First-principles data

| Compound | Space group | System | Functional | Remark | Density of electronic states g(E) within roughly 0.2 eV on either side of the Fermi level [states/eV per atom] |
|---|---|---|---|---|---|
| BaAg<sub>2</sub>GaGe | P4/nmm | (100) face, 6.8 Å thick film | HSEsol | doubtful | 0.443 |
| MgZrAg | P4/nmm | - | optB88-vdW | - | 0.416 |
| Ta3MnRu2 | - | (110) film, about 9 Å thick, with Fe for the outermost Mn | TASK | doubtful | 0.623 |
| PtAg<sub>5</sub> | P-62m | - | HSE12s | - | 0.227 |